Simulation summary

At the r2SCAN+rVV10//rev-vdW-DF2 level, the decomposition of surface-bound CCHCHCHCHC to 2 surface-bound CHCHC fragments on the Ir(111) facet (remark: not checked against measurements) shows a reaction energy for separately adsorbed reactants and products of 0.44 eV. At the optB88-vdW//rev-vdW-DF2 level, the dissociation of MoO(NH)(OH)Cl* into MoO(NH)Cl* and OH* on Mo/N-terminated β-Mo₂N(001) (remark: this method puts whole depositions too far uphill) shows a reaction energy for separately adsorbed reactants and products of 0.87 eV. According to RPBE//rev-vdW-DF2, the reaction COOH* → COH* + O* on Mo(111) (remark: not checked against measurements) has a reaction energy for separately adsorbed reactants and products of -0.34 eV. According to rev-vdW-DF2, the reaction SiH2CH3* → SiHCH3* + H* on Si-terminated PtSi(011) (axes b < a < c) (remark: not checked against measurements) has a reaction energy for separately adsorbed reactants and products of -0.24 eV.